Compound	Symmetry	System	Method	Remark	Result
FeCo2Ni	P4mm	(110) surface, 5.2 Å film	r²SCAN	-	E_vac − E_F 4.59 eV
Ba8CaSe3Te6	P31m	-	evGW0@PBEsol	-	calculated band-gap energy 2.63 eV
Ag₂HgGeSe₄	I4̄2m, no. 121	(100) facet, 11.8 Å film	r²SCAN	-	average nearest-neighbor distance 2.446 angstrom; geometric slab thickness excluding atomic radii 12.03 angstrom; smallest interatomic separation 2.301 angstrom
Co₅InAl₄	P4/mmm, no. 123	(110) facet, 8.0 Å film	r²SCAN	-	calculated band-gap energy 0.00 eV
Ti₃Pd₄	R3̄, no. 148	-	r2SCAN+rVV10	-	mean density of states in a window of roughly ±0.4 eV centred on E_F 0.962 states/eV per atom
V₄C₂PS	P6̄m2, no. 187	(112̄0) facet, 7.6 Å film	r²SCAN	-	E_surf 2.16 J m-2
Sn3Ge3Se4Te2	Cm	Bi substituting for Te (next to 4 Ge and 2 Sn), 1 in 6	HSE06	doubtful: it includes the strain energy of another functional's geometry	ΔE_sub 1.16 eV
HfZr₂N	Cmc2₁, no. 36	-	PBEsol	-	K_0 142 GPa